DFT results

| Formula | Space group | System | Functional | Remark | Result | measured |
|---|---|---|---|---|---|---|
| KSrAs | F-43m | - | DFT (LDA) | - | C44 12.01 GPa; Poisson's ratio νH in the Hill approximation 0.290; longitudinal sound velocity vl (polycrystalline) 3.843 km/s; shear sound speed (polycrystalline) 2.090 km/s; Debye temperature from elastic wave velocities 214.9 K | - |
| Mg5 Se2 Te3 | I-4m2, tetragonal | uniaxially strained by +1.6% along [001], zero transverse strain | DFT (LDA) | - | strain energy Es 1.235 meV atom⁻¹; tension-positive uniaxial stress 0.804 GPa | - |
| Ag2 S3 Se1 Si1 Zn1 | P1, triclinic | - | DFT (PBEsol) | doubtful | mh* (harmonic average over directions) 0.864 m0 | - |
| Hf1 Zr2 | P6/mmm, hexagonal | -1.5% (0001) biaxial strain | rev-vdW-DF2 | without LO-TO splitting | highest phonon wavenumber at q = 0 (without LO–TO splitting) 176 cm^-1 | - |
| Hg3 S3 Se1 Te2 Zn3 | Cm, monoclinic | - | Stillinger-Weber (force field) | - | volume 26 Å³/atom | - |
| Al5 N6 Sc1 | P-4m2, tetragonal | -1.6% (110) biaxial strain | DFT (PBEsol) | without LO-TO splitting | highest phonon wavenumber at q = 0 (without LO–TO splitting) 834 cm^-1 | - |
| Al6 As1 B1 P6 | R3m, rhombohedral | - | PET-MAD-S 1.6 (machine-learned potential) | - | arithmetic mean of the Voigt and Reuss shear moduli 49.41 GPa; aggregate Young's modulus Y (VRH) 124.0 GPa; C11 151.7 GPa; C12 51.67 GPa; C13 41.61 GPa; C33 184.5 GPa | - |
| Ni1 Pt2 W1 | Pmmm, orthorhombic | - | hybrid DFT (HSE06) | without LO-TO splitting | highest phonon wavenumber at q = 0 (without LO–TO splitting) 222 cm^-1 | - |
| Al1 Nb1 O4 | F-43m, cubic | - | DFT (r2SCAN) | - | lowest optical phonon frequency at Γ (imaginary shown as negative) 43.05 cm^-1; average ε∞ 2.224; zero-frequency electronic refractive index (directional average) 1.491; extraordinary minus ordinary refractive index 0.000 | - |
| Ag2 Ba3 Mg1 | P4/mmm, tetragonal | lattice fixed to that of Ca3MgAg2 | hybrid DFT (HSE06) | - | D(E) averaged from about 0.2 eV below to about 0.2 eV above EF 0.759 states/eV per atom | - |
| PtZn2 | P-3m1 | on the lattice of PtAu2 | LDA (VWN)+SOC | - | D(E) averaged from about 0.2 eV below to about 0.2 eV above EF 0.484 states/eV per atom; average vF 6.758 10⁵ m/s | - |
| InGaZnO4 | R3m | +2% uniaxial strain along [0001], other dimensions held | hybrid DFT (HSE06) | - | computed Eg (direct) 2.873 eV | unstrained InGaZnO4 (R-3m): band gap = 3.5 eV (single crystal) |
| Zn3CdIn2P2N8 | P1 | - | r²SCAN+SOC | - | ΔHf -0.4 eV atom⁻¹ | - |
| Br2 Cs1 I1 | P6_3/mmc, hexagonal | - | DFT (LDA) | - | mh* (harmonic average over directions) 1.458 m0 | - |
| Al1 Cs1 F6 Sn1 | P1, triclinic | - | DFT (r2SCAN) | doubtful | volume 18 Å³/atom | - |
| B2 F2 O3 Sn1 | P31m, trigonal | - | RPA@r²SCAN | - | ΔHf -2.5 eV atom⁻¹ | - |